First-principles data

| formula | space group | method | calculated direct–fundamental bandgap difference (optimally tuned hybrid functional) [eV] |
|---|---|---|---|
| sulvanite-type TaCu$_{3}$Se$_{4}$ | - | an optimally tuned hybrid (PBE-based, with a spin-orbit correction) | 0.58 |
| Hf$_{2}$Zn$_{3}$O$_{7}$ | Cmc2$_{1}$ | an optimally tuned hybrid (PBE-based, with a spin-orbit correction) | 0.00 |
| Bi6TeO12 | R-3 | an optimally tuned hybrid (PBE-based, with a spin-orbit correction) | 0.27 |
| MgZn2Se3 | Cmc21 | an optimally tuned hybrid (PBE-based, with a spin-orbit correction) | 0.00 |